Simulation summary

product complex of the gas-phase silylation Sc(Me-amd)Cp2 + SiH4 → Sc(Me-amd)(SiH3)Cp + CpH, singlet; Me-amd: N,N'-dimethylacetamidinate by PW6B95-D3(BJ)//ωB97X-D3(BJ) (remark: not checked against measurements) -> 298 K enthalpy referenced to the isolated reactants 144.5 kJ/mol
product complex of the gas-phase ligand exchange Sb(N(CH3)2)3 + AlCl3 → Sb(N(CH3)2)2Cl + Al(N(CH3)2)Cl2, singlet by ωB97M-V//ωB97X-D3(BJ) (remark: not checked against measurements) -> 298 K enthalpy referenced to the isolated reactants -202.5 kJ/mol
TaBr3F2···HF precursor complex on the gas-phase protolysis pathway to TaBr2F3 + HBr, singlet by ωB97M-V//ωB97X-D3(BJ) (remark: not checked against measurements) -> 298 K enthalpy referenced to the isolated reactants -30.0 kJ/mol
intermediate of the gas-phase ligand exchange Cu(dmap)2 + SiH2Cl2 → CuH(dmap) + SiHCl2OCH(CH2N(CH3)2)(CH3), doublet, with both the old and the new bonds; dmap: 1-dimethylamino-2-propoxide by PBE0-D3(BJ)//ωB97X-D3(BJ) (remark: not checked against measurements) -> 298 K enthalpy referenced to the isolated reactants -56.6 kJ/mol
product complex for the gas-phase protonolysis reaction InF3 + HBr → InBrF2 + HF, singlet by ωB97M-V//ωB97X-D3(BJ) (remark: not checked against measurements) -> 298 K enthalpy referenced to the isolated reactants -137.4 kJ/mol
product complex of the gas-phase protolysis Co(EtCp)2 + N2H4 → Co(NH2NH)(EtCp) + EtCpH, doublet; EtCpH: 1-ethylcyclopentadiene by r2SCAN-D4//ωB97X-D3(BJ) (remark: not checked against measurements) -> 298 K enthalpy referenced to the isolated reactants 68.0 kJ/mol
AlH(CH3)Cl···HCl precursor complex on the gas-phase protolysis pathway to AlHCl2 + CH4, singlet by r2SCAN-D4//ωB97X-D3(BJ) (remark: not checked against measurements) -> 298 K enthalpy referenced to the isolated reactants -29.6 kJ/mol